{"formula": "reduced-density amorphous InGaZnO₄ (ρ = 4.75 g cm⁻³)", "case": "In atom (neighbours O at 1.99, 2.03, 2.07 and 2.15 Å; nearest metal Ga at 2.90 Å; 4.58 Å from the defect) at an O vacancy (charge +1; the missing O was bonded to 1 In, 1 Ga and 1 Zn; nearest metals Zn at 1.9 Å, In at 2.1 Å, Ga at 2.1 Å, Ga at 3.1 Å and Zn at 3.7 Å)", "xc": "DFT (r2SCAN)", "remark": "a learned potential made the glass; this form is never the stable one in HSE06", "s-channel spin population in the atom's projector augmented-wave sphere [electrons]": 0.001, "p-projected spin density integrated over the atomic PAW sphere [electrons]": 0.001, "l = 2 spin population in the atom's PAW augmentation sphere [electrons]": 0.001}
{"formula": "amorphous Ga-Zn oxide (Ga:Zn = 1:2)", "case": "Zn atom (neighbours O at 1.96, 1.99, 2.01 and 2.04 Å; nearest metal Zn at 2.69 Å; 4.57 Å from the defect) at an O vacancy (charge +1; the missing O was bonded to 1 Ga and 2 Zn; nearest metals Zn at 1.4 Å, Ga at 1.8 Å, Zn at 3.0 Å, Zn at 3.3 Å and Ga at 3.4 Å)", "xc": "LAK on r2SCAN geometries", "remark": "a learned potential made the glass; this form is never the stable one in HSE06", "s-channel spin population in the atom's projector augmented-wave sphere [electrons]": 0.005, "p-projected spin density integrated over the atomic PAW sphere [electrons]": 0.003, "l = 2 spin population in the atom's PAW augmentation sphere [electrons]": 0.000}
{"formula": "a-Ga-Zn-O (cation ratio Ga:Zn = 5:1)", "case": "H atom (no metal; nearest O at 2.31 and 2.46 Å) with the most spin in its sphere at an O vacancy holding two H (charge +1; as unbonded H and H on metal; the missing O was bonded to 3 Ga; nearest metals Ga at 1.7 Å, Ga at 2.1 Å, Ga at 2.5 Å, Ga at 3.0 Å and Ga at 3.4 Å)", "xc": "DFT (r2SCAN)", "remark": "a learned potential made the glass; this form is never the stable one in HSE06", "s-channel spin population in the atom's projector augmented-wave sphere [electrons]": 0.334}
{"formula": "non-crystalline In–Ga–Zn oxide with [In]:[Ga]:[Zn] = 1:1:4", "case": "In atom (neighbours O at 2.06, 2.08 and 2.08 Å; nearest metal Zn at 3.07 Å; 1.89 Å from the defect) with the most spin in its sphere at an O vacancy holding one H (charge 0; as H on metal; the missing O was bonded to 2 In and 2 Zn; nearest metals In at 1.9 Å, In at 2.2 Å, Zn at 2.3 Å, Zn at 2.5 Å and In at 3.5 Å)", "xc": "HSE06 on r2SCAN geometries", "remark": "a learned potential made the glass; it may ionize in a larger cell; this form is never the stable one in HSE06", "s-channel spin population in the atom's projector augmented-wave sphere [electrons]": 0.090, "p-projected spin density integrated over the atomic PAW sphere [electrons]": 0.070, "l = 2 spin population in the atom's PAW augmentation sphere [electrons]": 0.012}
{"formula": "non-crystalline In–Ga–Zn oxide with [In]:[Ga]:[Zn] = 1:3:2", "case": "O atom (neighbours Ga at 1.82 Å (which has 3 O), Ga at 1.83 Å (4 O); 2.67 Å from the defect) at an O vacancy (charge +1; the missing O was bonded to 2 Ga and 1 Zn; nearest metals Ga at 1.6 Å, Ga at 1.9 Å, Zn at 2.1 Å, Zn at 3.8 Å and Ga at 3.8 Å)", "xc": "DFT (r2SCAN)", "remark": "a learned potential made the glass; this form is never the stable one in HSE06", "s-channel spin population in the atom's projector augmented-wave sphere [electrons]": 0.005, "p-projected spin density integrated over the atomic PAW sphere [electrons]": 0.077}
{"formula": "non-crystalline In–Ga–Zn oxide with [In]:[Ga]:[Zn] = 2:1:1", "case": "O atom (neighbours Ga at 1.91 Å (which has 5 O), Zn at 1.97 Å (4 O), In at 2.17 Å (6 O), Zn at 2.34 Å (5 O); 2.36 Å from the defect) at interstitial H (charge 0; as H on metal; nearest metals Ga at 1.9 Å, Zn at 2.6 Å, Ga at 2.7 Å, Ga at 2.8 Å and In at 2.9 Å)", "xc": "HSE06 on r2SCAN geometries", "remark": "a learned potential made the glass; this form is never the stable one in HSE06", "s-channel spin population in the atom's projector augmented-wave sphere [electrons]": 0.003, "p-projected spin density integrated over the atomic PAW sphere [electrons]": 0.135}
{"formula": "amorphous In-Ga-Zn oxide (In:Ga:Zn = 1:1:2)", "case": "In atom (neighbours O at 2.06, 2.10, 2.11, 2.17 and 2.17 Å; nearest metal Zn at 3.07 Å; 4.1 Å from the defect) at an O vacancy (charge +1; the missing O was bonded to 3 In and 1 Zn; nearest metals In at 2.0 Å, Zn at 2.0 Å, In at 2.4 Å, In at 2.8 Å and Zn at 3.7 Å)", "xc": "LAK on r2SCAN geometries", "remark": "a learned potential made the glass; this form is never the stable one in HSE06", "s-channel spin population in the atom's projector augmented-wave sphere [electrons]": 0.005, "p-projected spin density integrated over the atomic PAW sphere [electrons]": 0.002, "l = 2 spin population in the atom's PAW augmentation sphere [electrons]": 0.001}
{"formula": "non-crystalline In–Ga–Zn oxide with [In]:[Ga]:[Zn] = 1:4:1", "case": "Ga atom (neighbours O at 1.82, 1.86, 1.88 and 1.88 Å; nearest metal Ga at 2.82 Å; 4.3 Å from the defect) at an O vacancy (charge +1; the missing O was bonded to 1 In and 3 Ga; nearest metals Ga at 1.8 Å, Ga at 2.1 Å, Ga at 2.5 Å, In at 2.5 Å and Ga at 3.2 Å)", "xc": "HSE06 on r2SCAN geometries", "remark": "a learned potential made the glass; this form is never the stable one in HSE06", "s-channel spin population in the atom's projector augmented-wave sphere [electrons]": 0.001, "p-projected spin density integrated over the atomic PAW sphere [electrons]": 0.001, "l = 2 spin population in the atom's PAW augmentation sphere [electrons]": 0.000}
{"formula": "amorphous In-Zn oxide (In:Zn = 5:1)", "case": "In atom (neighbours O at 2.01, 2.07, 2.08 and 2.13 Å; nearest metal In at 3.19 Å; 2.87 Å from the defect) at an O vacancy (charge +1; the missing O was bonded to 3 In and 1 Zn; nearest metals In at 1.7 Å, Zn at 2.4 Å, In at 2.7 Å, In at 2.9 Å and In at 2.9 Å)", "xc": "DFT (r2SCAN)", "remark": "a learned potential made the glass; it may ionize in a larger cell; this form is never the stable one in HSE06", "s-channel spin population in the atom's projector augmented-wave sphere [electrons]": 0.006, "p-projected spin density integrated over the atomic PAW sphere [electrons]": -0.001, "l = 2 spin population in the atom's PAW augmentation sphere [electrons]": 0.000}
{"formula": "non-crystalline In–Ga–Zn oxide with [In]:[Ga]:[Zn] = 1:2:1", "case": "O atom (neighbours Ga at 1.90 Å (which has 4 O), Ga at 1.90 Å (4 O), Ga at 1.92 Å (3 O); 2.55 Å from the defect) at an O vacancy (charge +1; the missing O was bonded to 1 In, 1 Ga and 1 Zn; nearest metals Ga at 1.9 Å, Zn at 2.3 Å, In at 2.5 Å, Ga at 3.2 Å and Zn at 3.2 Å)", "xc": "HSE06 on r2SCAN geometries", "remark": "a learned potential made the glass; this form is never the stable one in HSE06", "s-channel spin population in the atom's projector augmented-wave sphere [electrons]": 0.012, "p-projected spin density integrated over the atomic PAW sphere [electrons]": 0.046}
{"formula": "a-In-Ga-O (cation ratio In:Ga = 1:5)", "case": "Ga atom (neighbours O at 1.82, 1.84, 1.86 and 1.91 Å; nearest metal Ga at 3.05 Å; 3.73 Å from the defect) at an O vacancy (charge +1; the missing O was bonded to 1 In and 2 Ga; nearest metals Ga at 1.6 Å, Ga at 1.7 Å, In at 2.6 Å, Ga at 3.3 Å and In at 3.7 Å)", "xc": "LAK on r2SCAN geometries", "remark": "a learned potential made the glass; this form is never the stable one in HSE06", "s-channel spin population in the atom's projector augmented-wave sphere [electrons]": 0.004, "p-projected spin density integrated over the atomic PAW sphere [electrons]": 0.005, "l = 2 spin population in the atom's PAW augmentation sphere [electrons]": 0.001}
{"formula": "amorphous Ga₂O₃", "case": "Ga atom (neighbours O at 1.83, 1.84, 1.85 and 1.87 Å; nearest metal Ga at 3.03 Å; 4.59 Å from the defect) at an O vacancy (charge +1; the missing O was bonded to 3 Ga; nearest metals Ga at 1.9 Å, Ga at 2.2 Å, Ga at 2.3 Å, Ga at 3.3 Å and Ga at 3.4 Å)", "xc": "HSE06 on r2SCAN geometries", "remark": "a learned potential made the glass; this form is never the stable one in HSE06", "s-channel spin population in the atom's projector augmented-wave sphere [electrons]": 0.003, "p-projected spin density integrated over the atomic PAW sphere [electrons]": 0.003, "l = 2 spin population in the atom's PAW augmentation sphere [electrons]": 0.001}
{"formula": "non-crystalline In–Ga–Zn oxide with [In]:[Ga]:[Zn] = 1:3:6", "case": "O atom (neighbours Ga at 1.90 Å (which has 3 O), Zn at 1.97 Å (4 O), Zn at 2.09 Å (5 O), Zn at 2.20 Å (4 O); 2.43 Å from the defect) at an O vacancy holding one H (charge 0; as H on metal; the missing O was bonded to 1 Ga and 2 Zn; nearest metals Ga at 1.7 Å, Zn at 1.8 Å, Zn at 2.2 Å, Zn at 2.6 Å and Ga at 3.2 Å)", "xc": "LAK on r2SCAN geometries", "remark": "a learned potential made the glass; this form is never the stable one in HSE06", "s-channel spin population in the atom's projector augmented-wave sphere [electrons]": 0.001, "p-projected spin density integrated over the atomic PAW sphere [electrons]": 0.035}